HSE06 run on Ag2HgSnTe3S (Cm, no. 8) finished: calculated energy gap = 0.52 eV
HSE06 run on 2H-SnS2 finished: calculated energy gap = 2.06 eV; vs experiment: band gap = 2.3 eV (hexagonal)